Calculated properties

At the r2SCAN meta-GGA level, Si- and Ti-codoped o-HfO₂ (Pca2₁), Si at 3.12% and Ti at 3.12% of the cation sublattice (stress-free, one quasi-random Hf30SiTiO64 cell) (remark: not checked against measurements) shows an arithmetic mean of the Voigt and Reuss bulk moduli of 182 GPa and a Hill-averaged shear modulus of 99 GPa.